According to rev-vdW-DF2, the reaction Ru(dmbd)(CO)3* → Ru(dmbd)(CO)2* + CO* on Ru(10-11) (dmbd: 2,3-dimethylbutadiene) (remark: it probably has a faster way to split) has a length of the breaking Ru-C bond in the transition state of 2.38 Å, a rigid-slab imaginary frequency at the first-order saddle point, given as a positive number of 65 1/cm, a transition-state net Bader charge of the adsorbate of -1.11 e and a change in forward activation energy on including zero-point energy of -0.01 eV.